Simulation summary

MACE-MPA-0 (machine-learned potential) gives Ba₄SrAu₂S₄O₄ [Immm, no. 71] (remark: doubtful: the cell and its end members may not have kept one structure) an excess enthalpy over a mechanical mixture of I4/mmm Ba₄SrAu₂O₈ and I4/mmm Ba₄SrAu₂S₈ of 49.29 meV per atom.